r²SCAN gives monoclinic niobium molybdenum selenide NbMo2Se4 [C2/m] (+3% uniaxial strain along [001]) a density of states within about 0.2 eV of the Fermi level of 0.458 states/eV per atom.
GGA-PBE gives hexagonal Fe3SSe2 [P-6m2] (-0.8% uniaxial strain along [1-100]) a lattice constant a of 3.692 Å, a lattice constant c of 15.33 Å, a density of 6.535 g/cm³, a mean distance to the nearest neighbour of 2.418 Å, a shortest distance from S to its first shell of neighbours of 2.384 Å and a longest distance from S to its first shell of neighbours of 2.484 Å.
PET-MAD-S 1.6+D3(BJ) (machine-learned potential) gives hexagonal AlBNP [P-6m2] a bulk modulus of 82 GPa.
GGA-PBEsol gives antiperovskite Ca3SnO (+2.25% shear strain between [001] and [110]) an energy relative to the unstrained cell of 1.766 meV/atom and a shear stress of 1.210 GPa.